Calculated properties

We ran r²SCAN on LaSeCl (space group Pnma) and found that its formation enthalpy is -2.56 eV atom⁻¹.
We ran LDA on barium strontium bismuth sulfide (BaSr3Bi2S) (space group I4mm) and found that its formation enthalpy is -1.31 eV atom⁻¹.
We ran r²SCAN on the Ru-Cu-Ni compound RuCu4Ni4 (space group I4/mmm) and found that its formation enthalpy is 0.13 eV atom⁻¹.
We ran HSE on Ti4GeSi (space group P4/mcc) (remark: doubtful: it includes the strain energy of another functional's geometry) and found that its formation enthalpy is -0.69 eV atom⁻¹.
We ran HSE on CoUPbBaO6 (space group F-43m) (remark: doubtful: it includes the strain energy of another functional's geometry) and found that its formation enthalpy is -2.29 eV atom⁻¹.
We ran PBEsol+D3(BJ) on Rb4AlIn5 (space group I4mm) (remark: doubtful: it includes the strain energy of another functional's geometry) and found that its formation enthalpy is -0.06 eV atom⁻¹.
We ran WC on the Ti-Nb-Mn compound Ti3NbMn4 (space group Pmmm) (remark: doubtful: it includes the strain energy of another functional's geometry) and found that its formation enthalpy is -0.27 eV atom⁻¹.
We ran vdW-DF-cx on Al2VO5 (space group Cmcm) (remark: doubtful: it includes the strain energy of another functional's geometry) and found that its formation enthalpy is -2.87 eV atom⁻¹.
We ran r²SCAN on nickel palladium germanide (Ni5PdGe3) (space group Amm2) and found that its formation enthalpy is -0.27 eV atom⁻¹.
We ran WC on Zn2CdCa3N2As2 (space group Pm) (remark: doubtful: it includes the strain energy of another functional's geometry) and found that its formation enthalpy is -0.78 eV atom⁻¹.
When Ti2Co2Cu (space group P4/mbm) is calculated with vdW-DF2 (remark: doubtful: it includes the strain energy of another functional's geometry), the formation enthalpy is -0.21 eV atom⁻¹.
We ran GGA-PBEsol on lanthanum gold nitride (LaAuN) (space group P4/nmm) and found that its formation enthalpy is -0.94 eV atom⁻¹.